Q: What does DFT (r2SCAN) give for Ag<sub>4</sub>Zn<sub>5</sub>Ga<sub>2</sub> (space group C2/m)?
A: The plasma frequency is 6.85 eV, the rms Fermi velocity is 10.9 ×10⁵ m/s, the resistivity times mean free path is 12.1 ×10⁻¹⁶ Ω m², the lowest plasma frequency is 6.69 eV, the highest plasma frequency is 7.14 eV and the resistivity times mean free path along best axis is 11.8 ×10⁻¹⁶ Ω m².

Task: estimate the DFT (r2SCAN) result for SrPd2Al10 (space group Cmcm).
Answer: quadrupole coupling size (Pd) 25.1 MHz and highest NQR line (Pd) 6.81 MHz